## monoclinic Zr3CN2 (space group Cm), same cell size and shape as Nb3CN2
r2SCAN results
average DOS within approximately ±0.2 eV of the Fermi level: 0.452 states/eV per atom
direction-averaged ω_p: 4.012 eV
⟨ρλ⟩ (orientational average): 13.14 10⁻¹⁶ Ω m²

## Ta2WNb2 (space group I4mm)
PET-OMat-S (machine-learned potential) results
bulk modulus: 196 GPa

## tetragonal CuGeP2 (space group I-42d)
vdW-DF3-opt2 results
average DOS within approximately ±0.2 eV of the Fermi level: 0.494 states/eV per atom

## trigonal B6P2AsSb3 (space group P3m1)
r2SCAN results
atomic volume: 15.2 A^3/atom